DFT results

With r2SCAN+rVV10, we obtain for the etch step (*O)2SiF2 + HF(g) + NH3(g) → (*O)SiF3 + *OH + NH3(g) (HF breaking the Si-O back bond, with NH3 as the proton's relay; once the site has reacted with 1 HF) on α-cristobalite SiO2(101) with a surface F concentration of 4.9 × 10¹⁴ atoms/cm² (1.63 nm² cell) a vibrational zero-point term in the energy of co-adsorption of both unreacted molecules of 0.16 eV and a ΔZPE of reaction (isolated reactants to isolated products) of 0.10 eV.